Simulation summary

[DFT (PBEsol)] Heusler Ru2FeSi, (110) slab, 8.3-Å-thick slab: surface energy σ = 2.7 J/m2
[optB88-vdW] Pt-Ni compound Pt2Ni3, (100) film, ~8 Å thick ({211} of the parent cubic lattice), outermost Pt replaced by Mn: work function Φ = 4.5 eV
[DFT (PBE)] auricupride (Cu3Au), (111) slab, 6.6-Å-thick slab: average nearest-neighbour interatomic distance = 2.629 Å, extent of the slab's atomic coordinates along the surface normal = 4.480 Å, minimum interatomic distance = 2.601 Å
[MACE-MPA-0 (machine-learned potential)] CePd2Ga2 (space group P4/nmm), (100) surface, 4.2 Å film: surface energy σ = 1.0 J/m2